Simulation summary

Crystal & Space group & Case & Method & Remark & Enthalpy of formation [eV/atom] & experiment \\
\hline
Y2Re4SiGeC2 & Amm2 & - & PBEsol & - & -0.4 & - \\
monoclinic GaAlO$_{3}$ & - & - & PBEsol & doubtful: it includes the strain energy of another functional's geometry & -2.4 & - \\
trigonal V$_{2}$NbB$_{3}$ & P$\bar{3}$m1, No. 164 & - & MACE-MPA-0 (machine-learned potential) & - & -0.5 & - \\
orthorhombic ordered Zr$_{0.25}$Hf$_{0.75}$O$_{2}$ & Cmmm, No. 65 & - & PBEsol & - & -3.5 & - \\
trigonal ScInGa$_{2}$O$_{6}$ & P$\bar{3}$m1, No. 164 & - & PBEsol & - & -2.3 & - \\
orthorhombic Y$_{2}$Sc$_{4}$AlN$_{7}$ & Imm2, No. 44 & - & SCAN & doubtful: it includes the strain energy of another functional's geometry & -1.9 & - \\
orthorhombic RhCoPtAl$_{3}$ & Immm, No. 71 & - & PET-OMat-S (machine-learned potential) & - & -0.9 & - \\
InGaS2 & P63mc & sheet, 1 layer & SevenNet-0+D3(BJ) (machine-learned potential) & - & -0.6 & - \\
HfO2 & Pca21 & - & PBE & doubtful: it includes the strain energy of another functional's geometry & -3.5 & HfO2 (phase not stated): formation enthalpy -271 kcal/mol (298 K) \\
monoclinic In$_{2}$Ga$_{3}$AlSb$_{6}$ & Cm, No. 8 & - & r²SCAN+D4 & doubtful: it includes the strain energy of another functional's geometry & -0.2 & - \\
hexagonal Nb$_{2}$GaC & P6$_{3}$/mmc, No. 194 & - & MACE-MPA-0 (machine-learned potential) & - & -0.6 & - \\
RbKSe3 & Cm & - & PET-OMat-S+D3(BJ) (machine-learned potential) & - & -0.8 & - \\
monoclinic CsAg$_{2}$Cl$_{2}$Br & P2$_{1}$/m, No. 11 & - & PBEsol & - & -1.0 & - \\
Nb2W2S5Te3 & Pm & - & PBE & doubtful: it includes the strain energy of another functional's geometry & -0.7 & - \\
cubic Li$_{2}$AgCd & F$\bar{4}$3m, No. 216 & - & r²SCAN+D3(BJ) & doubtful: it includes the strain energy of another functional's geometry & -0.2 & - \\
rammelsbergite (NiAs2) & Pnnm & - & PBEsol & - & -0.3 & - \\
rhombohedral InGaSSe & R3m, No. 160 & - & PBE & doubtful: it includes the strain energy of another functional's geometry & -0.6 & - \\
monoclinic Ge$_{3}$CSi$_{4}$O$_{16}$ & C2, No. 5 & - & PBE & - & -2.1 & - \\
trigonal Sr$_{2}$Br$_{2}$ClI & P3m1, No. 156 & - & PBEsol+D3 & doubtful: it includes the strain energy of another functional's geometry & -2.1 & - \\
tetragonal IrO$_{2}$ & P4$_{2}$/mnm, No. 136 & - & PBEsol & - & -0.9 & formation enthalpy -241.5 kJ/mol (298 K) \\
monoclinic Li$_{3}$PSe$_{3}$S & Cm, No. 8 & - & PBE+D3(BJ) & - & -0.8 & - \\
orthorhombic In$_{4}$PAs$_{2}$Sb & Cmmm, No. 65 & - & LDA & doubtful: it includes the strain energy of another functional's geometry & 0.0 & - \\
monoclinic Al$_{6}$P$_{2}$As$_{3}$Sb & Cm, No. 8 & - & PBEsol+D3 & - & -0.4 & - \\
monoclinic Zr$_{8}$C$_{3}$N$_{5}$ & Cm, No. 8 & - & r2SCAN & doubtful: it includes the strain energy of another functional's geometry & -1.7 & - \\